At the r2SCAN with spin–orbit coupling level, n-type carriers in Lu$_3$TaO$_7$ (P$\bar{1}$) shows a Seebeck coefficient α for a doping density of 1e+18/cm³ at 900 K of -760 μV/K, a Seebeck coefficient α for a doping density of 1e+19/cm³ at 900 K of -561 μV/K, a Seebeck coefficient α for a doping density of 1e+20/cm³ at 900 K of -363 μV/K and a Seebeck coefficient α for a doping density of 1e+21/cm³ at 900 K of -169 μV/K.
According to r2SCAN with spin–orbit coupling, free holes in Sn$_2$OF$_2$ (C2/m) has a Seebeck coefficient α for a doping density of 1e+18/cm³ at 900 K of 751 μV/K, a Seebeck coefficient α for a doping density of 1e+19/cm³ at 900 K of 552 μV/K, a Seebeck coefficient α for a doping density of 1e+20/cm³ at 900 K of 354 μV/K and a Seebeck coefficient α for a doping density of 1e+21/cm³ at 900 K of 162 μV/K.
According to r2SCAN with spin–orbit coupling, n-type carriers in LiCaMgSiN$_3$ (C2/m) has a Seebeck coefficient α for a doping density of 1e+18/cm³ at 900 K of -712 μV/K, a Seebeck coefficient α for a doping density of 1e+19/cm³ at 900 K of -513 μV/K, a Seebeck coefficient α for a doping density of 1e+20/cm³ at 900 K of -317 μV/K and a Seebeck coefficient α for a doping density of 1e+21/cm³ at 900 K of -136 μV/K.
At the r2SCAN with spin–orbit coupling level, holes in CdMoTeO6 (P-421m) shows a Seebeck coefficient α for a doping density of 1e+18/cm³ at 900 K of 839 μV/K, a Seebeck coefficient α for a doping density of 1e+19/cm³ at 900 K of 641 μV/K, a Seebeck coefficient α for a doping density of 1e+20/cm³ at 900 K of 442 μV/K and a Seebeck coefficient α for a doping density of 1e+21/cm³ at 900 K of 242 μV/K.
According to HSE06 with spin–orbit coupling, free holes in Pd$_2$GeO$_6$ (C2/m) has a Seebeck coefficient α for a doping density of 1e+18/cm³ at 900 K of 840 μV/K, a Seebeck coefficient α for a doping density of 1e+19/cm³ at 900 K of 642 μV/K, a Seebeck coefficient α for a doping density of 1e+20/cm³ at 900 K of 444 μV/K and a Seebeck coefficient α for a doping density of 1e+21/cm³ at 900 K of 248 μV/K.
According to HSE06 with spin–orbit coupling, n-type carriers in C$_6$H$_6$KNaO$_7$ (P$\bar{1}$) (remark: The electrons are so heavy that they may hop rather than move in bands, which the calculation assumes) has a Seebeck coefficient α for a doping density of 1e+18/cm³ at 900 K of -799 μV/K, a Seebeck coefficient α for a doping density of 1e+19/cm³ at 900 K of -600 μV/K, a Seebeck coefficient α for a doping density of 1e+20/cm³ at 900 K of -402 μV/K and a Seebeck coefficient α for a doping density of 1e+21/cm³ at 900 K of -205 μV/K.
According to r2SCAN with spin–orbit coupling, n-type carriers in BaSrHfSnO$_6$ (F$\bar{4}$3m) has a Seebeck coefficient α for a doping density of 1e+18/cm³ at 900 K of -529 μV/K, a Seebeck coefficient α for a doping density of 1e+19/cm³ at 900 K of -334 μV/K and a Seebeck coefficient α for a doping density of 1e+20/cm³ at 900 K of -171 μV/K.
According to r2SCAN with spin–orbit coupling, free holes in MgZn$_2$N$_2$ (P$\bar{3}$m1) (remark: The undoped crystal's own electrons and holes change the coefficient by 10 μV/K or more up to 10¹⁸ per cm³ at 600 K and up to 10¹⁹ at 900 K, and the second set's often at heavier doping and lower temperature too. Those values, of which some even have their sign reversed, hang on the gap, and on giving electrons and holes the same relaxation time. r2SCAN usually makes a gap too narrow. HSE06 gives these bands a gap of 1.45 eV) has a Seebeck coefficient α for a doping density of 1e+18/cm³ at 900 K of -46 μV/K, a Seebeck coefficient α for a doping density of 1e+19/cm³ at 900 K of 503 μV/K, a Seebeck coefficient α for a doping density of 1e+20/cm³ at 900 K of 339 μV/K and a Seebeck coefficient α for a doping density of 1e+21/cm³ at 900 K of 161 μV/K.
According to hybrid DFT (HSE06), holes in PrRhGe3 (I4mm) has a Seebeck coefficient α for a doping density of 1e+18/cm³ at 900 K of 0 μV/K, a Seebeck coefficient α for a doping density of 1e+19/cm³ at 900 K of 0 μV/K, a Seebeck coefficient α for a doping density of 1e+20/cm³ at 900 K of 0 μV/K and a Seebeck coefficient α for a doping density of 1e+21/cm³ at 900 K of 1 μV/K.
At the r2SCAN with spin–orbit coupling level, free holes in C$_5$H$_5$Cs (Pnma) (remark: The holes are so heavy that they may hop rather than move in bands, which the calculation assumes) shows a Seebeck coefficient α for a doping density of 1e+18/cm³ at 900 K of 869 μV/K, a Seebeck coefficient α for a doping density of 1e+19/cm³ at 900 K of 671 μV/K, a Seebeck coefficient α for a doping density of 1e+20/cm³ at 900 K of 472 μV/K and a Seebeck coefficient α for a doping density of 1e+21/cm³ at 900 K of 273 μV/K.
At the r2SCAN with spin–orbit coupling level, free holes in BaCaMgSbP (Cmc2$_1$) (remark: The undoped crystal's own electrons and holes change the coefficient by 10 μV/K or more up to 10¹⁸ per cm³ at 900 K, and the second set's often at heavier doping and lower temperature too. Those values hang on the gap, and on giving electrons and holes the same relaxation time. r2SCAN usually makes a gap too narrow. HSE06 gives these bands a gap of 1.19 eV) shows a Seebeck coefficient α for a doping density of 1e+18/cm³ at 900 K of 559 μV/K, a Seebeck coefficient α for a doping density of 1e+19/cm³ at 900 K of 452 μV/K, a Seebeck coefficient α for a doping density of 1e+20/cm³ at 900 K of 260 μV/K and a Seebeck coefficient α for a doping density of 1e+21/cm³ at 900 K of 106 μV/K.
At the HSE06 with spin–orbit coupling level, free holes in Bi$_5$CuS$_8$ (C2) shows a Seebeck coefficient α for a doping density of 1e+18/cm³ at 900 K of -88 μV/K, a Seebeck coefficient α for a doping density of 1e+19/cm³ at 900 K of 30 μV/K, a Seebeck coefficient α for a doping density of 1e+20/cm³ at 900 K of 259 μV/K and a Seebeck coefficient α for a doping density of 1e+21/cm³ at 900 K of 106 μV/K.
According to HSE06 with spin–orbit coupling, free holes in AuPO$_4$ (C2/c) has a Seebeck coefficient α for a doping density of 1e+18/cm³ at 900 K of 834 μV/K, a Seebeck coefficient α for a doping density of 1e+19/cm³ at 900 K of 636 μV/K, a Seebeck coefficient α for a doping density of 1e+20/cm³ at 900 K of 437 μV/K and a Seebeck coefficient α for a doping density of 1e+21/cm³ at 900 K of 236 μV/K.
According to HSE06 with spin–orbit coupling, n-type carriers in beta-GaSe (P6$_3$/mmc) has a Seebeck coefficient α for a doping density of 1e+18/cm³ at 900 K of -695 μV/K, a Seebeck coefficient α for a doping density of 1e+19/cm³ at 900 K of -497 μV/K and a Seebeck coefficient α for a doping density of 1e+20/cm³ at 900 K of -302 μV/K.
According to r2SCAN with spin–orbit coupling, n-type carriers in Li$_3$DySb$_2$ (P$\bar{3}$m1) (remark: The undoped crystal's own electrons and holes change the coefficient by 10 μV/K or more up to 10²⁰ per cm³ at 300 K, up to 10²⁰ at 600 K and up to 10²⁰ at 900 K, and the second set's often at heavier doping and lower temperature too. Those values hang on the overlap, and on giving electrons and holes the same relaxation time. r2SCAN can close a real gap. In the DFT code and without spin-orbit coupling, HSE06 gives these bands a gap of 0.12 eV) has a Seebeck coefficient α for a doping density of 1e+18/cm³ at 900 K of -32 μV/K, a Seebeck coefficient α for a doping density of 1e+19/cm³ at 900 K of -40 μV/K, a Seebeck coefficient α for a doping density of 1e+20/cm³ at 900 K of -107 μV/K and a Seebeck coefficient α for a doping density of 1e+21/cm³ at 900 K of -110 μV/K.
At the r2SCAN with spin–orbit coupling level, n-type carriers in Mg$_5$Te$_4$S (I$\bar{4}$m2) shows a Seebeck coefficient α for a doping density of 1e+18/cm³ at 900 K of -500 μV/K, a Seebeck coefficient α for a doping density of 1e+19/cm³ at 900 K of -307 μV/K and a Seebeck coefficient α for a doping density of 1e+20/cm³ at 900 K of -147 μV/K.